## AgIn₄I₅ [R3̄m, no. 166]
PBEsol results
calculated minimum direct energy gap: 0.893 eV

## ordered SrSn₀.₅Ge₀.₅O₃ [C2/m, no. 12], in the Sr₂SnRuO₆ lattice
r²SCAN-L results
calculated minimum direct energy gap: 1.115 eV

## Ba2Ca2SbBiS [I4mm]
HSE03 results
calculated minimum direct energy gap: 0.914 eV

## C2Br3N [P21/c], at 1.5 GPa
r²SCAN+D3(BJ)+SOC results
calculated minimum direct energy gap: 3.393 eV

## LiMnPO5 [P-1]
GW (G0W0 from HSE06) results
calculated minimum direct energy gap: 3.369 eV

## BeHg₃SeTe₃ [Amm2, no. 38], 3 GPa
r2SCAN results
calculated minimum direct energy gap: 0.186 eV

## CaAl₂ZrO₆ [P4/mmm, no. 123], in the SrAl₂ZrO₆ lattice
mBJ results
calculated minimum direct energy gap: 3.221 eV

## MgAgInTe3 [Cm]
r2SCAN results
calculated minimum direct energy gap: 0.789 eV